Simulation summary

Formula  Space group  Case  Theory  Remark  Result
CHfNW  P3m1  lattice parameters set to NbWCN values  DFT (r2SCAN)  doubtful  free-carrier plasma energy in the c direction 1.192 eV
white tin (Sn)  -  (001) biaxial strain, ε = +1.5%  DFT (PBE)  -  free-carrier plasma energy in the c direction 8.157 eV; (ρλ)_avg over directions 8.483 10⁻¹⁶ Ω m²; in-plane ρ0 × λ (⊥ c) 8.031 10⁻¹⁶ Ω m²; ρ × λ parallel to the c axis 9.561 10⁻¹⁶ Ω m²
CN2Nb2Ta  P-6m2  -  DFT (PBEsol)  doubtful  free-carrier plasma energy in the c direction 1.828 eV